Calculated properties

According to HSE06, with the vacuum from r2SCAN+rVV10, a (001) slab of Tl$_2$CdO$_2$Cl$_4$ [C2/m, No. 12] has an ionisation energy calculated with HSE06 of 8.46 eV and a HSE06 electron affinity of the most stable surface of 5.89 eV.
According to NEVPT2, SrAl$_2$GeO$_6$ [P$\bar{1}$, No. 2] has an E(⁴T_2) of Cr³⁺ of 1.87 eV and an E(⁴T_1(F)) of Cr³⁺ of 2.93 eV.
According to r2SCAN, CaOsIrSi$_2$ [I$\bar{4}$m2, No. 119] has a total magnetic moment per atom of 0.00 μB per atom.
According to PBE-D4, Be ZIF with F at position 2 and N at 4 and 5 has a real part of the refractive index of 1.282, a zero-frequency dielectric constant of 1.92 and a theoretical density of 0.963 g/cm³.